Computed values

Q: What does HSE06 ΔSCF give for an O atom (bonded to 1 Si at 1.60 Å and 1 Hf at 2.03 Å with an angle of 100°; 4.4 Å from the defect's centre; 0.7 Å into the amorphous SiO2 from the interface) at an O vacancy (charge 0; 0.6 Å into the amorphous SiO2 from the interface) in a stack of o-Hf0.5Zr0.5O2(100)/a-SiO2 heterostructure (remark: atoms' shifts narrowly missed their lab check; one small model of the interface; the alloy is an ordered stand-in; includes a wider rearrangement of the stack)?
A: The core-level O 1s binding-energy shift (relative to the same atom without the defect) is 0.01 eV.

Task: estimate the r2SCAN ΔSCF result for an O atom (neighbours In at 2.08 Å (which has 5 O), In at 2.15 Å (5 O), In at 2.24 Å (6 O)) in amorphous oxide of In and Ga in the atomic ratio 2:1 (defect-free, quenched sample 4) (remark: not checked against measurements; a learned potential made the glass).
Answer: core-level O 1s binding-energy shift (relative to its element's mean in the defect-free film) -0.54 eV

Task: estimate the PBEsol ΔSCF on HSE06 geometries result for an O atom (bonded to 1 P at 1.61 Å and 1 Si at 1.63 Å with an angle of 153°; bonded to the added P; 1.8 Å into the amorphous SiO2 from the interface) at a Si dangling bond (backed by two O and one Si) with P in place of the Si (charge 0; 1.5 Å into the amorphous SiO2 from the interface) in a stack of SiO2 film on the Si(110) substrate (remark: atoms' shifts narrowly missed their lab check; one small model of the interface).
Answer: core-level O 1s binding-energy shift (relative to the mean line inside the amorphous SiO2 without the defect) -0.56 eV, initial-state part of the O 1s shift (relative to the mean line inside the amorphous SiO2 without the defect) 0.41 eV and final-state (screening) part of the O 1s shift (relative to the mean line inside the amorphous SiO2 without the defect) -0.97 eV

Task: estimate the HSE06 ΔSCF result for an O atom (bonded to 3 Hf at 2.05 to 2.11 Å; 2.5 Å from the defect's centre; 2.1 Å into the amorphous HfO2 from the interface) at an O vacancy with added H (charge -1; 1.6 Å into the amorphous HfO2 from the interface) in a stack of amorphous HfO2/amorphous SiO2 heterostructure (remark: atoms' shifts narrowly missed their lab check; one small model of the interface; includes a wider rearrangement of the stack; atoms move off their sites).
Answer: core-level O 1s binding-energy shift (relative to the mean line inside the amorphous HfO2 without the defect) -0.35 eV

Task: estimate the LAK ΔSCF on r2SCAN geometries result for an O atom (of a hydroxyl; neighbours Zn at 1.91 Å (which has 4 O), Zn at 2.03 Å (4 O), Zn at 2.19 Å (5 O); H at 1.027 Å; 1.03 Å from the defect) at interstitial H (charge -1; as a hydroxyl; nearest metals Zn at 2.2 Å, Zn at 2.4 Å, Zn at 2.5 Å, Zn at 2.6 Å and Zn at 2.7 Å) in amorphous oxide of Ga and Zn in the atomic ratio 1:2 (remark: a learned potential made the glass; metals trap two of the electrons, and in HSE06 such forms are almost never as stable as charge +1; includes a lasting rearrangement of the glass; without the cell's charged background, about 0.2 eV higher per unit of positive charge).
Answer: core-level O 1s binding-energy shift (relative to its element's mean in the defect-free film) 0.58 eV

Q: What does HSE06 ΔSCF give for an O atom (bonded to 1 Zn at 1.84 Å, 1 Ga at 1.86 Å and 1 In at 2.17 Å; 3.8 Å from the defect's centre; 1.8 Å into the amorphous In3GaZn2O8 from the interface) at an In vacancy with added 2 H (charge -1; 2.0 Å into the amorphous In3GaZn2O8 from the interface) in a stack of amorphous Al2O3 on amorphous In3GaZn2O8 (remark: atoms' shifts narrowly missed their lab check; one small model of the interface)?
A: The core-level O 1s binding-energy shift (relative to the same atom without the defect) is -0.25 eV.

Task: estimate the PBEsol ΔSCF on r2SCAN geometries result for an O monovacancy adjacent to Si incorporated on the La sublattice in A-type La2O3 (charge +1, on the O site with 4 La at 2.37 to 2.45 Å, atom: O with 1 Si at 1.71 Å and 3 La at 2.57 to 2.68 Å, 1.7 Å from the defect) (remark: such values missed their lab check).
Answer: core-level O 1s binding-energy shift (relative to the same site in the perfect crystal) 0.65 eV and core-level O 1s binding-energy shift (relative to the mean over O's sites in the perfect crystal) 0.78 eV

Task: estimate the LAK ΔSCF on r2SCAN geometries result for an O atom (neighbours Ga at 1.84 Å (which has 5 O), Ga at 1.87 Å (4 O)) in amorphous In-Ga-Zn oxide (In:Ga:Zn = 2:3:1) (defect-free, quenched sample 5) (remark: not checked against measurements; a learned potential made the glass).
Answer: core-level O 1s binding-energy shift (relative to its element's mean in the defect-free film) -0.28 eV

Task: estimate the PBEsol ΔSCF on HSE06 geometries result for an O atom (bonded to 1 Si at 1.62 Å and 1 Hf at 2.06 Å with an angle of 137°; 2.1 Å from the defect's centre; 0.3 Å into the amorphous HfO2 from the SiO2/HfO2 interface nearest the channel's upper face) at an O vacancy (charge +2; 0.9 Å into the amorphous HfO2 from the SiO2/HfO2 interface nearest the channel's upper face) in a stack of film of HfO2 on SiO2-covered Si(110) (remark: atoms' shifts narrowly missed their lab check; one small model of the interface; includes a wider rearrangement of the stack; a final state kept from drawing electrons into an empty level; includes this model's interface dipole).
Answer: core-level O 1s binding-energy shift (relative to the mean line inside the amorphous SiO2 on the channel's upper face without the defect) -0.80 eV, initial-state part of the O 1s shift (relative to the mean line inside the amorphous SiO2 on the channel's upper face without the defect) -0.18 eV and final-state (screening) part of the O 1s shift (relative to the mean line inside the amorphous SiO2 on the channel's upper face without the defect) -0.62 eV

Q: What does HSE06 ΔSCF on r2SCAN geometries give for an O atom (of a hydroxyl; neighbours Ga at 1.92 Å (which has 5 O), Zn at 2.17 Å (5 O), Zn at 2.31 Å (5 O); H at 0.984 Å; 0.98 Å from the defect) at interstitial H (charge -1; as a hydroxyl; nearest metals Ga at 2.5 Å, Zn at 2.5 Å, Ga at 2.5 Å, Ga at 2.5 Å and Ga at 2.7 Å) in a-In–Ga–Zn–O with cation ratio In:Ga:Zn = 1:4:1 (remark: a learned potential made the glass; metals trap two of the electrons, and in HSE06 such forms are almost never as stable as charge +1; includes a lasting rearrangement of the glass; without the cell's charged background, about 0.2 eV higher per unit of positive charge)?
A: The core-level O 1s binding-energy shift (relative to its element's mean in the defect-free film) is 0.38 eV.

Task: estimate the LAK ΔSCF on r2SCAN geometries result for an O atom (neighbours Ga at 1.82 Å (which has 4 O), Zn at 2.08 Å (4 O), Zn at 2.09 Å (4 O), In at 2.26 Å (4 O); 2.1 Å from the defect) at an O vacancy (charge 0; the missing O was bonded to 1 In and 2 Ga; nearest metals In at 1.6 Å, Ga at 1.7 Å, Ga at 2.2 Å, Zn at 3.4 Å and Zn at 3.5 Å) in a-In–Ga–Zn–O with cation ratio In:Ga:Zn = 2:1:1 (remark: not checked against measurements; a learned potential made the glass).
Answer: core-level O 1s binding-energy shift (relative to its element's mean in the defect-free film) 0.26 eV

Q: What does PBEsol ΔSCF on r2SCAN geometries give for O on C's site next to S on C's site in 4H-SiC (P63mc) (4H polytype, charge 0, on the C site with 4 Si at 1.89 Å and the C site with 4 Si at 1.88 to 1.90 Å, atom: O with 2 Si at 1.62 to 1.67 Å, part of the defect) (remark: such values missed their lab check)?
A: The core-level O 1s binding-energy shift (relative to O on C's site at charge +2) is -3.16 eV.

Task: estimate the PBEsol ΔSCF on HSE06 geometries result for an O atom (bonded to 3 Al at 1.73 to 1.82 Å; 3.3 Å from the defect's centre; 4.1 Å into the amorphous Al2O3 from the interface) at an O vacancy with 2 N in place of 2 O beside it (charge +5; spin moment 1 μB; 0.9 Å into the amorphous Al2O3 from the interface) in a stack of amorphous Al2O3/amorphous InGaZn4O7 heterostructure (remark: atoms' shifts narrowly missed their lab check; one small model of the interface; the mean of any spin-split line; includes a wider rearrangement of the stack; atoms move off their sites).
Answer: core-level O 1s binding-energy shift (relative to the same atom without the defect) 2.38 eV

Q: What does HSE06 ΔSCF on r2SCAN geometries give for an O atom (of a hydroxyl; neighbours Zn at 1.99 Å (which has 4 O), Zn at 2.03 Å (4 O), Zn at 2.12 Å (6 O); H at 0.986 Å; 0.99 Å from the defect) at interstitial H (charge +1; as a hydroxyl; nearest metals Zn at 2.3 Å, Zn at 2.4 Å, In at 2.5 Å, Zn at 2.5 Å and Zn at 2.6 Å) in amorphous oxide of In and Zn in the atomic ratio 1:2 (remark: a learned potential made the glass; without the cell's charged background, about 0.2 eV higher per unit of positive charge)?
A: The core-level O 1s binding-energy shift (relative to its element's mean in the defect-free film) is 1.33 eV.

Q: What does HSE06 ΔSCF give for an O atom (bonded to 1 H at 0.98 Å, 1 Ga at 1.87 Å, 1 Zn at 2.22 Å and 1 In at 2.30 Å; bonded to the added H; 2.3 Å into the amorphous InGaZn4O7 from the interface) at a Zn vacancy with added H (charge +2; spin moment 1 μB; 2.5 Å into the amorphous InGaZn4O7 from the interface) in a stack of amorphous HfO2/amorphous InGaZn4O7 heterostructure (remark: atoms' shifts narrowly missed their lab check; one small model of the interface; the mean of any spin-split line; includes a wider rearrangement of the stack; atoms move off their sites; the passivant doesn't stay bonded at the defect)?
A: The core-level O 1s binding-energy shift (relative to the same atom without the defect) is 1.75 eV.

Task: estimate the HSE06 ΔSCF on r2SCAN+rVV10 geometries result for an O atom (bonded to C, and to In of the surface) of intact adsorbed HCOOH on bare InP(110) (coverage 0.68 per nm²) (remark: not checked against measurements; less sure, as electrons probably drifted into a level that the hole pulls down).
Answer: core-level O 1s binding-energy shift (relative to O bonded to C in gaseous HCOOH) -1.20 eV